tsumoite (BiTe), neutral V_Bi center (site 3 of 3), 36-atom cell
functional: PBE+D3(BJ)
largest local magnetic moment (spin contribution): 0.093 μB

NiO [R-3m]
functional: GGA-PBEsol
largest local magnetic moment (spin contribution): 1.261 μB
experiment: ordered moment 2 μB (rhombohedral, for Ni, neutron diffraction)